| Compound | System | Theory | Remark | Result |
|---|---|---|---|---|
| otherwise H-covered Si(001)-2×1 with rebonded SB steps | reaction Si(SiH3)4(g) → Si(SiH3)3* + SiH3* (dissociative adsorption) at two neighbouring rebonded atoms at a step's foot (bare Si and bare Si), 4.73 nm² cell | HSE06-D3(BJ)//r²SCAN+rVV10 | r2SCAN+rVV10 missed its lab check on barriers; a barrierless path may exist | activation barrier (from the adsorbed state) 0.44 eV; transition-state energy (relative to the separated reactants) -0.57 eV; reverse barrier 2.71 eV; overall barrier (largest rise from any state to a later one) 0.44 eV |
| amorphous Al2O3 with 7.2 OH per 100 Å² of surface | reaction OH* + benzotriazole → C6H4N3* + H2O, supercell area of 1.11 nm² | rev-vdW-DF2//r²SCAN+rVV10 | r2SCAN+rVV10 missed its lab check on barriers; a higher saddle may lie on the way; includes a surface proton's move; one patch of a glass that a learned potential made; other bonds change too; the slab has a lower form | activation barrier (from the adsorbed state) 0.63 eV |
| amorphous SiO2 with 4.1 OH per 100 Å² of surface | reaction C8H11O2Si* + H* → C6H6 + C2H6O2Si* at a full inhibitor layer of trimethoxy(phenyl)silane (bound by SiPh(OMe)3 + H* → SiC8H11O2* + CH4O; 2.1 per nm²), supercell area of 1.45 nm² | optB88-vdW//r²SCAN+rVV10 | r2SCAN+rVV10 missed its lab check on layers' densities and losses; one patch of a glass that a learned potential made; the slab has a lower form | activation barrier 1.67 eV; reaction energy (to the adsorbed products) -0.85 eV; reaction energy (to the separated products) -0.24 eV; desorption energy of the gaseous product 0.61 eV |
| AlN(0001), with NH2 on three in four of the top Al atoms and NH3 on the rest | reaction N-H* + MoO2Br2 → N-MoO2Br* + HBr, 1.00 nm² cell | ωB97M-V//r²SCAN+rVV10 | r2SCAN+rVV10 missed its lab check on barriers; includes a surface proton's move; the polar slab has an unscreened field | activation barrier (from the adsorbed state) 0.59 eV |